Formula & Symmetry & System & Theory & Ionization energy [eV] \\
\hline
(010)-oriented TiZrPb2O6 surface & Amm2 & 16.0 Å slab & DFT-PBEsol & 5.48 \\